First-principles data

LaTeCl (space group P4/nmm); rev-vdW-DF2; magnetic moment 0.0 μB per atom
YGeTe4 (space group Cmcm); r²SCAN+D4; magnetic moment 0.0 μB per atom
W2TcSbSe5 (space group Cm); optB86b-vdW; magnetic moment 0.0 μB per atom
InLiH4 (space group I4_1/a); r²SCAN+rVV10; magnetic moment 0.0 μB per atom
Bi4Sr3NaI2 (space group I4/mmm); rev-vdW-DF2; magnetic moment 0.0 μB per atom
CsCl-type CdLu (space group Pm-3m); DFT (r2SCAN); magnetic moment 0.0 μB per atom
RhCo2GdB2 (space group Cmmm); DFT (r2SCAN); magnetic moment 0.0 μB per atom
hcp Tc (space group P63/mmc); r²SCAN+rVV10; magnetic moment 0.0 μB per atom
Pb3AuBa (space group C2/m); DFT (r2SCAN); magnetic moment 0.0 μB per atom
Ga5PtSc (space group P4/mmm); DFT (r2SCAN); magnetic moment 0.0 μB per atom
VAlCaO5 (space group C2/c); r²SCAN+rVV10; magnetic moment 0.0 μB per atom
Y2TeSe3 (space group Imm2); DFT (r2SCAN); magnetic moment 0.0 μB per atom
GaBaH5 (space group R32); DFT (r2SCAN); magnetic moment 0.0 μB per atom
HfBaN2 (space group P4/nmm); hybrid DFT (HSE06); magnetic moment 0.0 μB per atom
LiPdBe (space group P4/nmm); DFT (PBEsol); magnetic moment 0.0 μB per atom
LiBaCoH6 (space group R3m); DFT (r2SCAN); magnetic moment 0.0 μB per atom
Sc2H2O (space group P-3m1); DFT (r2SCAN); magnetic moment 0.0 μB per atom
LiI·H2O (space group Pmma); r²SCAN+D4; magnetic moment 0.0 μB per atom
WBiAsO6 (space group Pc); DFT (r2SCAN); magnetic moment 0.0 μB per atom
Pb2InS2I (space group P3m1); r²SCAN+rVV10; magnetic moment 0.0 μB per atom
Rh5Sc3Pr4O18 (space group P2_1); DFT (r2SCAN) (remark: 4f moments left out); magnetic moment 0.0 μB per atom
TaBiRa2O6 (space group I4/m); DFT (r2SCAN); magnetic moment 0.0 μB per atom
Ru3Th7 (space group P6_3mc); DFT (r2SCAN); magnetic moment 0.0 μB per atom
B2 caesium hydride; DFT (r2SCAN); magnetic moment 0.0 μB per atom